DFT results

Compound & Symmetry & Functional & Result \\
\hline
cubic PaPt$_{5}$ & F$\bar{4}$3m & r2SCAN & unscreened plasma frequency ω$_{p}$ from the r²SCAN functional 3.32 eV; electrical resistivity of a square nanowire 8 nm wide at 300 K (r2SCAN) 64.1 μΩ-cm; ρ$_{ph}$(77 K) from Ziman's formula with r2SCAN 7.81 μΩ-cm; r2SCAN phonon-limited TCR at 300 K 0.34 % per K; Drude relaxation time at 300 K 12.6 fs; resistivity ratio of the least conductive to the most conductive direction at the r2SCAN level 1 \\
Ti2AlC MAX phase & P63/mmc & r2SCAN & unscreened plasma frequency ω$_{p}$ from the r²SCAN functional 3.95 eV; electrical resistivity of a square nanowire 8 nm wide at 300 K (r2SCAN) 16.9 μΩ-cm; ρ$_{ph}$(77 K) from Ziman's formula with r2SCAN 0.66 μΩ-cm; r2SCAN phonon-limited TCR at 300 K 0.45 % per K; Drude relaxation time at 300 K (r2SCAN) 27.8 fs; ratio of the largest to the smallest principal resistivity 3.92 \\
tetragonal Y$_{2}$AgCd & P4/mmm & r2SCAN & unscreened plasma frequency ω$_{p}$ from the r²SCAN functional 4.24 eV; electrical resistivity of a square nanowire 8 nm wide at 300 K (r2SCAN) 43.4 μΩ-cm; ρ$_{ph}$(77 K) from Ziman's formula with r2SCAN 7.15 μΩ-cm; r2SCAN phonon-limited TCR at 300 K 0.34 % per K; Drude relaxation time at 300 K 8.1 fs; resistivity ratio of the least conductive to the most conductive direction at the r2SCAN level 1.04 \\
hexagonal BaHg$_{2}$ & P6/mmm & r2SCAN & unscreened plasma frequency ω$_{p}$ from the r²SCAN functional 4.15 eV; ρ$_{ph}$(77 K) from Ziman's formula with r2SCAN 11.51 μΩ-cm; r2SCAN phonon-limited TCR at 300 K 0.34 % per K; Drude relaxation time at 300 K (r2SCAN) 5.9 fs; ratio of the largest to the smallest principal resistivity 1.00; smallest principal value of the phonon-limited resistivity tensor at 300 K 48.02 μΩ-cm \\
cubic Ni$_{3}$ZnN & Pm$\bar{3}$m & r2SCAN & unscreened plasma frequency ω$_{p}$ from the r²SCAN functional 3.73 eV; electrical resistivity of a square nanowire 8 nm wide at 300 K (r2SCAN) 75.0 μΩ-cm; ρ$_{ph}$(77 K) from Ziman's formula with r2SCAN 10.49 μΩ-cm; r2SCAN phonon-limited TCR at 300 K 0.36 % per K; Drude relaxation time at 300 K 6.0 fs; resistivity ratio of the least conductive to the most conductive direction at the r2SCAN level 1 \\
NbPSe & Immm & r2SCAN & unscreened plasma frequency ω$_{p}$ from the r²SCAN functional 2.97 eV; electrical resistivity of a square nanowire 8 nm wide at 300 K (r2SCAN) 60.2 μΩ-cm; ρ$_{ph}$(77 K) from Ziman's formula with r2SCAN 6.41 μΩ-cm; r2SCAN phonon-limited TCR at 300 K 0.39 % per K; Drude relaxation time at 300 K (r2SCAN) 9.8 fs; ratio of the largest to the smallest principal resistivity 2.05 \\
hexagonal IrAl$_{3}$ & P6$_{3}$/mmc & r2SCAN & unscreened plasma frequency ω$_{p}$ from the r²SCAN functional 3.42 eV; electrical resistivity of a square nanowire 8 nm wide at 300 K (r2SCAN) 74.3 μΩ-cm; ρ$_{ph}$(77 K) from Ziman's formula with r2SCAN 4.14 μΩ-cm; r2SCAN phonon-limited TCR at 300 K 0.37 % per K; Drude relaxation time at 300 K (r2SCAN) 16.2 fs; resistivity ratio of the least conductive to the most conductive direction at the r2SCAN level 1.31 \\
cubic Ac$_{3}$GaBr$_{3}$ & Pm$\bar{3}$m & r2SCAN & unscreened plasma frequency ω$_{p}$ from the r²SCAN functional 2.56 eV; electrical resistivity of a square nanowire 8 nm wide at 300 K (r2SCAN) 101.1 μΩ-cm; ρ$_{ph}$(77 K) from Ziman's resistivity formula 8.79 μΩ-cm; r2SCAN phonon-limited TCR at 300 K 0.34 % per K; Drude relaxation time at 300 K (r2SCAN) 17.5 fs; resistivity ratio of the least conductive to the most conductive direction at the r2SCAN level 1 \\
Rh6Sn5B2 & P-62m & r2SCAN & unscreened plasma frequency ω$_{p}$ from the r²SCAN functional 3.46 eV; electrical resistivity of a square nanowire 8 nm wide at 300 K (r2SCAN) 42.9 μΩ-cm; ρ$_{ph}$(77 K) from Ziman's formula with r2SCAN 3.04 μΩ-cm; r2SCAN phonon-limited TCR at 300 K 0.372 % per K; Drude relaxation time at 300 K (r2SCAN) 21.2 fs; ratio of the largest to the smallest principal resistivity 1.09 \\
Ba3Al2Sn2 & Immm & r2SCAN & unscreened plasma frequency ω$_{p}$ from the r²SCAN functional 1.97 eV; electrical resistivity of a square nanowire 8 nm wide at 300 K (r2SCAN) 70.6 μΩ-cm; ρ$_{ph}$(77 K) from Ziman's formula with r2SCAN 18.30 μΩ-cm; r2SCAN phonon-limited TCR at 300 K 0.35 % per K; Drude relaxation time at 300 K (r2SCAN) 13.1 fs; ratio of the largest to the smallest principal resistivity 14.96 \\
hexagonal Zr$_{2}$SnN & P6$_{3}$/mmc & r2SCAN & unscreened plasma frequency ω$_{p}$ from the r²SCAN functional 5.40 eV; electrical resistivity of a square nanowire 8 nm wide at 300 K (r2SCAN) 24.3 μΩ-cm; ρ$_{ph}$(77 K) from Ziman's formula with r2SCAN 2.58 μΩ-cm; r2SCAN phonon-limited TCR at 300 K 0.40 % per K; Drude relaxation time at 300 K (r2SCAN) 8.3 fs; resistivity ratio of the least conductive to the most conductive direction at the r2SCAN level 3.06 \\
tetragonal ThSbSe & P4/nmm & r2SCAN & unscreened plasma frequency ω$_{p}$ from the r²SCAN functional 4.47 eV; electrical resistivity of a square nanowire 8 nm wide at 300 K (r2SCAN) 32.4 μΩ-cm; ρ$_{ph}$(77 K) from Ziman's formula with r2SCAN 4.11 μΩ-cm; r2SCAN phonon-limited TCR at 300 K 0.35 % per K; Drude relaxation time at 300 K (r2SCAN) 11.6 fs; ratio of the largest to the smallest principal resistivity 18.28 \\